DFT results

SbTeBr (space group P3m1) | HSE06+D3(BJ) | mean electron effective mass 0.19 m_e
ordered In$_{0.4}$Ga$_{0.6}$P$_{0.4}$Sb$_{0.6}$ (space group Cm), (010)-oriented surface, thickness t = 6.4 Å | HISS+SOC | ionization energy 5.4 eV
NpO$_2$ (space group Fm$\bar{3}$m), (311)-oriented surface, thickness t = 8.0 Å | PBEsol | largest spin moment on one atom 2.732 μB
Co$_4$PtNi$_2$ (space group R3m) | PBEsol | density of states within about 0.2 eV of the Fermi level 1.163 states/eV per atom | spin polarisation near the Fermi level -72.60 % | largest spin moment on one atom 1.805 μB